Computed values

Q: What does r2SCAN+rVV10 give for a C atom (in a molecule with no bond to the surface; bonded to H and 2 C) of intact adsorbed hexafluoroacetylacetone (enol) on OH-terminated α-cristobalite SiO2(101) bearing 4.9 single Si–OH groups per square nanometer (θ = 0.61 nm⁻²)?
A: The r(C-H) is 1.08 Å, the lower end of the C–C bond-length range is 1.36 Å, the maximum C–C bond length is 1.43 Å and the vertical offset Δz from the highest non-H atom of the pre-adsorption surface is 2.4 Å.

Task: estimate the TASK on r2SCAN geometries result for GaAs (F-43m) with S on 3.12% of the As sites (6.9×10²⁰ cm⁻³) (periodic array of neutral dopants, at the undoped r2SCAN lattice, no spin-orbit coupling) (remark: not checked against measurements).
Answer: E_V(doped) − E_V(undoped) with the host cores aligned -0.083 eV, remaining spectral weight at the top of the valence band 98 %, percentage contribution of sulfur to the valence band maximum (VBM) 1.3 %, CBM energy of the doped crystal relative to the pristine CBM, after alignment at the host cores -0.179 eV, fraction of spectral weight preserved at the conduction band edge 82 % and S share of the CB edge 3.5 %

Q: What does optB88-vdW//rev-vdW-DF2 give for SiH(CH3)2(ads) → Si(CH3)2(ads) + H(ads) on the Cu(111) surface (remark: the same calculation in rev-vdW-DF2 missed its lab check)?
A: The reaction barrier measured from the adsorbed reactant is 0.39 eV.

Task: estimate the RPBE//rev-vdW-DF2 result for OH-covered Ni/Si-terminated NiSi(010) (b < a < c setting) (1.16 nm² surface supercell) (remark: not checked against measurements; the surface itself rearranges; lies above a mixture of thinner and denser layers in rev-vdW-DF2).
Answer: average formation energy per adsorbed species at 9.5 per square nanometre, relative to H2O and H2 in the gas phase -0.63 eV